Computed values

- amorphous InZnO_x (In/Zn = 1/2), O atom (neighbours Zn at 2.00 Å (which has 4 O), Zn at 2.07 Å (5 O), In at 2.11 Å (5 O), In at 2.17 Å (6 O)), defect-free, quenched sample 4, 1 eV broadening, energy scale calibrated to ZnO's measured peak: r2SCAN with half a core hole (remark: such values missed their lab check; a learned potential made the glass) onset of the O K-edge absorption (where the cross-section reaches 0.25 Mb) 531.41 eV, centroid of the O K-edge absorption (over 528 to 548 eV) 538.59 eV, peak energy of the O K-edge absorption (1st of 3 peaks) 533.6 eV, peak energy of the O K-edge absorption (2nd of 3 peaks) 535.6 eV, peak energy of the O K-edge absorption (3rd of 3 peaks) 537.3 eV
- amorphous InGaO_x (In/Ga = 2/1), O atom (neighbours In at 2.08 Å (which has 5 O), In at 2.09 Å (5 O), In at 2.24 Å (6 O); 2.63 Å from the defect) at an O vacancy (charge +2; the missing O was bonded to 2 In and 1 Ga; nearest metals Ga at 2.1 Å, In at 2.3 Å, In at 2.4 Å, In at 3.4 Å and In at 3.6 Å), 1 eV broadening, energy scale calibrated to ZnO's measured peak: r2SCAN with half a core hole (remark: such values missed their lab check; a learned potential made the glass) onset of the O K-edge absorption (where the cross-section reaches 0.25 Mb) 530.81 eV, centroid of the O K-edge absorption (over 528 to 548 eV) 538.14 eV, peak energy of the O K-edge absorption (1st of 4 peaks) 533.3 eV, peak energy of the O K-edge absorption (2nd of 4 peaks) 538.3 eV, peak energy of the O K-edge absorption (3rd of 4 peaks) 543.3 eV, peak energy of the O K-edge absorption (4th of 4 peaks) 546.7 eV
- amorphous InGaO_x (In/Ga = 1/2), O atom (neighbours Ga at 1.86 Å (which has 4 O), Ga at 1.87 Å (4 O), In at 2.10 Å (4 O)), defect-free, quenched sample 7, 1 eV broadening, energy scale calibrated to ZnO's measured peak: r2SCAN with half a core hole (remark: such values missed their lab check; a learned potential made the glass) onset of the O K-edge absorption (where the cross-section reaches 0.25 Mb) 532.21 eV, centroid of the O K-edge absorption (over 528 to 548 eV) 538.70 eV, peak energy of the O K-edge absorption (1st of 3 peaks) 536.1 eV, peak energy of the O K-edge absorption (2nd of 3 peaks) 538.1 eV, peak energy of the O K-edge absorption (3rd of 3 peaks) 541.0 eV
- amorphous InGaZnO4 of low density (5.53 g/cm³), O atom (of those within 4 Å) whose 1s level changes most at an O vacancy (charge 0): LAK with a full core hole on r2SCAN geometries (remark: such values missed their lab check; a learned potential made the glass; some sites may ionize in a larger cell; some sites include a lasting rearrangement of the glass) onset of the O K-edge absorption (where the cross-section reaches 0.25 Mb, with 1 eV broadening, calibrated to ZnO's measured peak, mean over 32 sites) 531.81 eV, onset of the O K-edge absorption (where the cross-section reaches 0.25 Mb, with 1 eV broadening, calibrated to ZnO's measured peak, lowest of 32 sites) 530.85 eV, onset of the O K-edge absorption (where the cross-section reaches 0.25 Mb, with 1 eV broadening, calibrated to ZnO's measured peak, highest of 32 sites) 532.72 eV, scatter (1σ) of the onset of the O K-edge absorption (over 32 sites) 0.50 eV, onset of the O K-edge absorption (where the cross-section reaches 0.25 Mb, with 1 eV broadening, calibrated to ZnO's measured peak, mean over the 5 sites where it's bonded to 2 Ga and 1 Zn) 532.27 eV, onset of the O K-edge absorption (where the cross-section reaches 0.25 Mb, with 1 eV broadening, calibrated to ZnO's measured peak, mean over the 5 sites where it's bonded to 2 In and 1 Ga) 531.46 eV
- amorphous In-Ga-Zn-O (In:Ga:Zn = 3:1:1), O atom (neighbours Zn at 1.87 Å (which has 4 O), Ga at 1.92 Å (6 O), In at 2.03 Å (6 O)), defect-free, quenched sample 8, 1 eV broadening, energy scale calibrated to ZnO's measured peak: LAK with a full core hole on r2SCAN geometries (remark: such values missed their lab check; a learned potential made the glass) onset of the O K-edge absorption (where the cross-section reaches 0.25 Mb) 531.91 eV, centroid of the O K-edge absorption (over 528 to 548 eV) 538.70 eV, peak energy of the O K-edge absorption (1st of 4 peaks) 534.0 eV, peak energy of the O K-edge absorption (2nd of 4 peaks) 537.2 eV, peak energy of the O K-edge absorption (3rd of 4 peaks) 539.5 eV, peak energy of the O K-edge absorption (4th of 4 peaks) 541.0 eV
- amorphous In-Ga-Zn-O (In:Ga:Zn = 1:2:1), O atom (neighbours Ga at 1.83 Å (which has 4 O), Ga at 1.86 Å (4 O), Zn at 2.02 Å (4 O)), defect-free, quenched sample 6, 1 eV broadening, energy scale calibrated to ZnO's measured peak: r2SCAN with a full core hole (remark: such values missed their lab check; a learned potential made the glass) onset of the O K-edge absorption (where the cross-section reaches 0.25 Mb) 532.51 eV, centroid of the O K-edge absorption (over 528 to 548 eV) 538.72 eV, peak energy of the O K-edge absorption (1st of 2 peaks) 534.7 eV, peak energy of the O K-edge absorption (2nd of 2 peaks) 537.1 eV
- amorphous InZnO_x (In/Zn = 1/5), O atom (neighbours Zn at 1.98 Å (which has 4 O), Zn at 2.05 Å (4 O), Zn at 2.05 Å (4 O), In at 2.22 Å (5 O); 2.46 Å from the defect) at an O vacancy (charge +2; the missing O was bonded to 1 In and 3 Zn; nearest metals Zn at 2.2 Å, In at 2.3 Å, Zn at 2.3 Å, Zn at 2.5 Å and Zn at 3.3 Å), 1 eV broadening, energy scale calibrated to ZnO's measured peak: r2SCAN with half a core hole (remark: such values missed their lab check; a learned potential made the glass) onset of the O K-edge absorption (where the cross-section reaches 0.25 Mb) 531.54 eV, centroid of the O K-edge absorption (over 528 to 548 eV) 538.31 eV, peak energy of the O K-edge absorption (the only peak) 535.5 eV
- amorphous GaZnO_x (Ga/Zn = 5/1), O atom (neighbours Ga at 1.82 Å (which has 4 O), Ga at 1.94 Å (5 O), Zn at 2.26 Å (6 O)), defect-free, quenched sample 5, 1 eV broadening, energy scale calibrated to ZnO's measured peak: LAK with a full core hole on r2SCAN geometries (remark: such values missed their lab check; a learned potential made the glass) onset of the O K-edge absorption (where the cross-section reaches 0.25 Mb) 531.45 eV, centroid of the O K-edge absorption (over 528 to 548 eV) 538.82 eV, peak energy of the O K-edge absorption (1st of 3 peaks) 532.7 eV, peak energy of the O K-edge absorption (2nd of 3 peaks) 538.8 eV, peak energy of the O K-edge absorption (3rd of 3 peaks) 540.8 eV
- amorphous Ga-Zn oxide (Ga:Zn = 1:5), O atom (of a hydroxyl; neighbours Zn at 2.01 Å (which has 4 O), Zn at 2.05 Å (4 O), Zn at 2.16 Å (4 O); H at 1.002 Å; 1.0 Å from the defect) at interstitial H (charge +1; as a hydroxyl; nearest metals Zn at 2.3 Å, Zn at 2.3 Å, Zn at 2.4 Å, Zn at 2.6 Å and Zn at 2.9 Å), 1 eV broadening, energy scale calibrated to ZnO's measured peak: r2SCAN with a full core hole (remark: such values missed their lab check; a learned potential made the glass) onset of the O K-edge absorption (where the cross-section reaches 0.25 Mb) 533.70 eV, centroid of the O K-edge absorption (over 528 to 548 eV) 539.24 eV, peak energy of the O K-edge absorption (1st of 3 peaks) 535.8 eV, peak energy of the O K-edge absorption (2nd of 3 peaks) 538.9 eV, peak energy of the O K-edge absorption (3rd of 3 peaks) 545.3 eV
- amorphous In-Ga-Zn oxide (In:Ga:Zn = 4:1:1), O atom (neighbours Ga at 1.89 Å (which has 4 O), Ga at 1.89 Å (4 O), In at 2.27 Å (5 O), In at 2.28 Å (6 O); 2.49 Å from the defect) at an O vacancy (charge +2; the missing O was bonded to 3 In and 1 Ga; nearest metals Ga at 2.3 Å, In at 2.6 Å, In at 2.6 Å, In at 2.6 Å and Zn at 2.7 Å), 1 eV broadening, energy scale calibrated to ZnO's measured peak: LAK with a full core hole on r2SCAN geometries (remark: such values missed their lab check; a learned potential made the glass) onset of the O K-edge absorption (where the cross-section reaches 0.25 Mb) 532.58 eV, centroid of the O K-edge absorption (over 528 to 548 eV) 538.61 eV, peak energy of the O K-edge absorption (1st of 2 peaks) 535.0 eV, peak energy of the O K-edge absorption (2nd of 2 peaks) 538.9 eV
- amorphous GaZnO_x (Ga/Zn = 1/2), mean spectrum of 8 random O atoms, defect-free, quenched sample 4, 1 eV broadening, energy scale calibrated to ZnO's measured peak: r2SCAN with half a core hole (remark: such values missed their lab check; a learned potential made the glass) onset of the O K-edge absorption (where the cross-section reaches 0.25 Mb) 532.22 eV, centroid of the O K-edge absorption (over 528 to 548 eV) 539.08 eV, peak energy of the O K-edge absorption (the only peak) 536.2 eV
- amorphous In-Ga-Zn-O (In:Ga:Zn = 2:1:3), O atom (neighbours Zn at 1.90 Å (which has 4 O), Zn at 1.99 Å (5 O), In at 2.18 Å (5 O), Ga at 2.19 Å (5 O)), defect-free, quenched sample 2, 1 eV broadening, energy scale calibrated to ZnO's measured peak: r2SCAN with a full core hole (remark: such values missed their lab check; a learned potential made the glass) onset of the O K-edge absorption (where the cross-section reaches 0.25 Mb) 531.88 eV, centroid of the O K-edge absorption (over 528 to 548 eV) 538.67 eV, peak energy of the O K-edge absorption (1st of 2 peaks) 533.7 eV, peak energy of the O K-edge absorption (2nd of 2 peaks) 538.8 eV
- amorphous In-Ga-Zn-O (In:Ga:Zn = 1:3:2), O atom (neighbours Ga at 1.83 Å (which has 4 O), Zn at 1.97 Å (4 O), In at 2.08 Å (4 O)), defect-free, quenched sample 7, 1 eV broadening, energy scale calibrated to ZnO's measured peak: r2SCAN with a full core hole (remark: such values missed their lab check; a learned potential made the glass) onset of the O K-edge absorption (where the cross-section reaches 0.25 Mb) 532.15 eV, centroid of the O K-edge absorption (over 528 to 548 eV) 538.40 eV, peak energy of the O K-edge absorption (1st of 3 peaks) 533.7 eV, peak energy of the O K-edge absorption (2nd of 3 peaks) 536.6 eV, peak energy of the O K-edge absorption (3rd of 3 peaks) 545.3 eV
- amorphous InGaO_x (In/Ga = 1/5), O atom (neighbours Ga at 1.81 Å (which has 4 O), Ga at 1.91 Å (4 O), Ga at 2.01 Å (6 O); 3.63 Å from the defect) at an O vacancy (charge 0; the missing O was bonded to 3 Ga; nearest metals Ga at 1.4 Å, Ga at 1.8 Å, Ga at 2.2 Å, Ga at 3.4 Å and Ga at 3.4 Å), 1 eV broadening, energy scale calibrated to ZnO's measured peak: r2SCAN with a full core hole (remark: such values missed their lab check; a learned potential made the glass) onset of the O K-edge absorption (where the cross-section reaches 0.25 Mb) 532.48 eV, centroid of the O K-edge absorption (over 528 to 548 eV) 539.14 eV, peak energy of the O K-edge absorption (1st of 4 peaks) 534.0 eV, peak energy of the O K-edge absorption (2nd of 4 peaks) 535.6 eV, peak energy of the O K-edge absorption (3rd of 4 peaks) 540.2 eV, peak energy of the O K-edge absorption (4th of 4 peaks) 542.7 eV
- amorphous InGaO_x (In/Ga = 1/1), O atom (neighbours Ga at 1.89 Å (which has 4 O), Ga at 1.93 Å (4 O), Ga at 1.94 Å (4 O); 2.34 Å from the defect) at an O vacancy (charge 0; the missing O was bonded to 2 In and 2 Ga; nearest metals In at 2.0 Å, Ga at 2.0 Å, Ga at 2.4 Å, In at 2.9 Å and In at 3.4 Å), 1 eV broadening, energy scale calibrated to ZnO's measured peak: r2SCAN with half a core hole (remark: such values missed their lab check; a learned potential made the glass) onset of the O K-edge absorption (where the cross-section reaches 0.25 Mb) 532.29 eV, centroid of the O K-edge absorption (over 528 to 548 eV) 538.70 eV, peak energy of the O K-edge absorption (1st of 3 peaks) 534.9 eV, peak energy of the O K-edge absorption (2nd of 3 peaks) 537.8 eV, peak energy of the O K-edge absorption (3rd of 3 peaks) 541.7 eV
- amorphous In-Ga-Zn-O (In:Ga:Zn = 3:2:1), O atom (of a hydroxyl; neighbours Zn at 2.05 Å (which has 5 O), In at 2.16 Å (6 O), In at 2.63 Å (6 O); H at 0.975 Å; 0.97 Å from the defect) at interstitial H (charge +1; as a hydroxyl; nearest metals Zn at 2.4 Å, Ga at 2.5 Å, In at 2.6 Å, In at 2.9 Å and Ga at 3.0 Å), 1 eV broadening, energy scale calibrated to ZnO's measured peak: r2SCAN with half a core hole (remark: such values missed their lab check; a learned potential made the glass) onset of the O K-edge absorption (where the cross-section reaches 0.25 Mb) 533.26 eV, centroid of the O K-edge absorption (over 528 to 548 eV) 539.96 eV, peak energy of the O K-edge absorption (1st of 2 peaks) 535.5 eV, peak energy of the O K-edge absorption (2nd of 2 peaks) 540.5 eV
- amorphous Ga-Zn oxide (Ga:Zn = 1:1), O atom (neighbours Ga at 1.81 Å (which has 4 O), Ga at 1.92 Å (5 O), Zn at 1.94 Å (4 O)), defect-free, quenched sample 3, 1 eV broadening, energy scale calibrated to ZnO's measured peak: r2SCAN with half a core hole (remark: such values missed their lab check; a learned potential made the glass) onset of the O K-edge absorption (where the cross-section reaches 0.25 Mb) 532.40 eV, centroid of the O K-edge absorption (over 528 to 548 eV) 539.21 eV, peak energy of the O K-edge absorption (1st of 3 peaks) 534.9 eV, peak energy of the O K-edge absorption (2nd of 3 peaks) 536.5 eV, peak energy of the O K-edge absorption (3rd of 3 peaks) 539.2 eV